Computed values

| compound | space group | system | theory | result |
|---|---|---|---|---|
| rhombohedral intermetallic Ti7Cr6 | R-3m | - | r2SCAN meta-GGA | lattice parameter a 4.808 angstrom; c lattice constant 27.73 angstrom; density 5.808 g/cm3; mean nearest-neighbour (NN) spacing 2.522 angstrom; minimum interatomic distance 2.369 angstrom |
| monoclinic GeHf2O8Sn | Pm | Cl incorporated on the O sublattice (site 5 of 8), on 1 of 16 sublattice sites | r2SCAN meta-GGA | lattice parameter a 4.843 angstrom; b-axis lattice constant 3.157 angstrom; c lattice constant 9.678 angstrom; mean distance between the dopant and its 3 nearest neighbours 2.488 angstrom; relative change in volume per atom 5.919 % |
| TiRh8 | I4/mmm | - | r2SCAN meta-GGA | lattice parameter a 8.094 angstrom; c lattice constant 3.807 angstrom; density 11.60 g/cm3; mean nearest-neighbour (NN) spacing 2.674 angstrom; minimum interatomic distance 2.661 angstrom |
| Sc2Ni6Si | - | (100) film, about 8 Å thick (on the ordered crystal's own axes) | DFT (PBEsol) | lattice parameter a 5.018 angstrom; b-axis lattice constant 5.497 angstrom; mean nearest-neighbour (NN) spacing 2.325 angstrom; thickness d from the bottommost to the topmost atom 6.521 angstrom |
| tetragonal Cl4Cs2I2Pd | I4/mmm | Sr incorporated on the Cs sublattice, on 1 of 8 sublattice sites | r2SCAN meta-GGA | lattice parameter a 8.097 angstrom; c lattice constant 8.930 angstrom; mean distance between the dopant and its 18 nearest neighbours 3.848 angstrom; relative change in volume per atom -2.893 % |
| BaSrIn | - | (110) film, about 14 Å thick | DFT (PBEsol) | lattice parameter a 5.759 angstrom; b-axis lattice constant 8.144 angstrom; mean nearest-neighbour (NN) spacing 3.448 angstrom; thickness d from the bottommost to the topmost atom 11.59 angstrom |
| monoclinic intermetallic La8CoCu2 | C2/m | - | r2SCAN meta-GGA | lattice parameter a 19.20 angstrom; b-axis lattice constant 3.973 angstrom; c lattice constant 8.947 angstrom |
| monoclinic Cs2PdSeTe | Cm | Bi incorporated on the Te sublattice, on 1 of 7 sublattice sites | HSE06 hybrid DFT | lattice parameter a 9.095 angstrom; b-axis lattice constant 11.10 angstrom; c lattice constant 3.993 angstrom; mean distance between the dopant and its 2 nearest neighbours 2.658 angstrom; relative change in volume per atom 0.683 % |